[PBEsol on r2SCAN+rVV10 geometries] free-standing (010) slab of polar orthorhombic (Pca21) Hf₀.₅Zr₀.₅O₂ with 6 cation layers, c-axis polarization, alternating hafnium and zirconium planes, NH₃ uptake of 1 per 27 Å² per side (remark: not checked against measurements; sensitive to the arrangement of H): magnitude of the difference between its faces' vacuum levels = 0.00 eV
[ωB97M-V//ωB97X-D3(BJ)] dissociation of MnH(CO)₂⁺ into MnH(CO) and CO⁺ in the gas phase (remark: not checked against measurements): dissociation energy at 0 K = 8.20 eV
[r2SCAN with HSE06 band edges] yttrium aluminum garnet (Y₃Al₅O₁₂), boron replacing yttrium, best-case growth conditions for incorporation, μ_B = -5.15 eV and μ_Y = -8.43 eV with the elemental standard states as zero (remark: not checked against measurements): formation energy with Fermi level at valence band top (charge +2) = 2.77 eV, formation energy with Fermi level at valence band top (charge 0) = 3.67 eV, formation energy with Fermi level at valence band top (charge -1) = 9.57 eV, formation energy with Fermi level at valence band top (charge -2) = 15.48 eV, formation energy with Fermi level in mid gap = 3.67 eV
[r2SCAN on HSE06 geometries] monoclinic HfO₂, silicon replacing hafnium, charge +1, spin 1/2, about C1 symmetry, nucleus: O with 3 Hf at 2.04 to 2.14 Å, 2.71 Å from the atom with the most spin (remark: in a test radical the isotropic part was over 25% off the all-electron value): isotropic ¹⁷O hyperfine coupling a = -7.80 MHz, axial ¹⁷O hyperfine coupling b (A∥ = a + 2b) = -6.73 MHz
[rev-vdW-DF2] Si-terminated TaSi₂(101̄2) with one Ta atom 1.2 Å below the surface replaced by Sn, Sn moves off-site on relaxation: height of Sn above the clean surface's top atoms = 0.03 Å, displacement of Sn from the lattice site = 1.34 Å, distance from Sn to the nearest Si = 2.83 Å, distance from Sn to the nearest Ta = 3.23 Å, Bader charge of Sn = 0.29 e, largest displacement of a host atom = 0.93 Å
[transition-state theory on rev-vdW-DF2//r2SCAN+rVV10] Mo(110) (clean surface), reaction Mo(CO)6 → Mo(CO)5* + CO* at a full inhibitor layer of pyridine (bound by pyridine → C5H4N* + ½ H2; 4.6 per nm²), less one molecule per cell,, in-plane cell area 1.54 nm², pressure of the gas 10 Pa (remark: not checked against measurements; from a constrained structure, not a true saddle; the rate leaves out the wait in a deeper state, so may be far too fast; the top may be a constrained point on the way into the layer; with estimated vibrations): Arrhenius activation energy of the reaction from the adsorbed state (250 °C) = 0.15 eV, log10 of the rate constant of the reaction from the adsorbed state in s⁻¹ (250 °C) = 9.4, log10 of the reverse rate constant in s⁻¹ (250 °C) = -4.2, log10 of the reaction probability per collision (250 °C) = -4.8
[r²SCAN] amorphous oxide with a metal composition of In:Ga:Zn = 2:1:2, O atom (of a hydroxyl; neighbours In at 2.16 Å (which has 6 O), In at 2.31 Å (6 O); H at 0.969 Å; 0.97 Å from the defect) at interstitial H (charge +1; as a hydroxyl; nearest metals In at 2.6 Å, In at 2.7 Å, Zn at 2.7 Å, Zn at 2.8 Å and Zn at 3.0 Å) (remark: not checked against measurements; a learned potential made the glass; without the cell's charged background, about 0.2 eV higher per unit of positive charge; with the core hole its sign may differ): initial-state O 1s binding-energy shift (relative to its element's mean in the defect-free film) = 0.66 eV, initial-state O 1s binding-energy shift (relative to the same atom without the defect) = 1.29 eV
[ωB97M-V without VV10//ωB97X-D3(BJ)] gaseous Zr(OEt)3, name: triethoxozirconium (remark: not checked against measurements): mean static electronic polarizability = 21.8 Å³
[rev-vdW-DF2//r2SCAN+rVV10] non-crystalline SiO₂ with 4.1 surface OH per nm², reaction O-H* + SiMe3(OEt) → O-SiMe3* + EtOH (first ligand exchange), periodic surface cell, 1.45 nm² (remark: not checked against measurements; one patch of a glass that a learned potential made): adsorption energy before reaction (negative if bound) = -1.01 eV, reaction energy (from the separated reactants to the separated products) = -0.43 eV, reaction energy (from the separated reactants to the adsorbed products, before desorption) = -1.08 eV, desorption energy of the gaseous product = 0.66 eV
[optB88-vdW//r2SCAN+rVV10] TiN(111), with a full layer of O in the places of the next N, and H on one O in three, carrying the product of O-H* + RuO4 → O* and (RuO4·H)*, reaction RuO3(OH)* + H2 → RuHO2(OH)2*, simulation cell cross-section 0.93 nm² (remark: not checked against measurements; a structure isn't fully relaxed; includes a rearrangement of the surface; the adsorbed molecule has a nearly broken bond; the reference surface relaxed to a lower form): activation barrier (from the adsorbed state) = 1.16 eV
[ωB97M-V/SMD//B3LYP-D4] second intermediate in the aqueous cleavage of the Si-Si bond of SiH(SiH3)2-SiH3 (a cluster model of silicon) by OH⁻ with N(CH3)4⁺, 3 further explicit waters, etchant at 1 mol/L, its parts already together, associative path; at this point: with the bond broken and a new group on the center: Si-Si Wiberg bond order (bond to the leaving group) = 0.03, intrinsic atomic orbital charge on the central Si = 0.64 e, intrinsic atomic orbital charge on the leaving Si = -0.22 e, Si-O Wiberg bond order (new bond) = 0.75
[r2SCAN+rVV10] HfCl₄ adsorption on fluorinated monoclinic ZrO₂(001), bridging F coverage 7.5 nm⁻², 0.93 intact molecules per nm² (remark: not checked against measurements): adsorption energy (negative if bound) = -2.41 eV
[r2SCAN+rVV10 with PBEsol's Born charges and ε∞] perovskite-type CaTiO₃ in which magnesium replaces 1 of the calcium atoms in 8 formula units, stress-free, space group Pm, pseudocubic axes a ≤ b ≤ c, single domain at 0 K and fixed strain (remark: this method missed its lab check; the cell is polar, so this may be a frozen ferroelectric's response; r2SCAN+rVV10 overestimates undoped CaTiO3's permittivity): lowest principal static permittivity = 75.9, middle principal static permittivity = 177, highest principal static permittivity = 209
[r2SCAN+rVV10//PBE0-D3(BJ)] gas-phase reaction ZrBr3 → ZrBr2 + Br (remark: not checked against measurements; a ground state's spin is unsure): reaction enthalpy at 298 K = 447.6 kJ/mol
[PBEsol (partly with r2SCAN force constants) + T-matrix and Boltzmann transport] wurtzite AlN, hydrogen at an interstitial site, charge state -1, free-carrier scattering neglected, defect concentration 1 × 10²⁰ cm⁻³, directionally averaged (remark: the same calculation in r2SCAN missed its lab check on dopants that give free carriers; the defect's scattering is probably a little low): lattice thermal conductivity at 300 K (free paths limited by boundaries to 20 nm) = 32.1 W/(m K), lattice thermal conductivity at 300 K (free paths limited by boundaries to 100 nm) = 78.9 W/(m K), lattice thermal conductivity at 300 K (free paths limited by boundaries to 1000 nm) = 158 W/(m K)
[LDA] polar orthorhombic (Pca21) HfO2 with Cd on 9.38% of the cation sites and compensating vacancies on 4.69% of the O sites, stress-free, one quasi-random Hf29Cd3O61 cell, single domain, axis 1 the long one and 3 along the polarization as counted from fluorite (remark: not checked against measurements): piezoelectric constant d33 = -2.4 pm/V, piezoelectric constant d31 = 0.7 pm/V, piezoelectric constant d32 = -2.4 pm/V, piezoelectric constant d15 = 3.8 pm/V, piezoelectric constant d24 = 8.1 pm/V, piezoelectric constant d33,f of a clamped film (along c) = -3.08 pm/V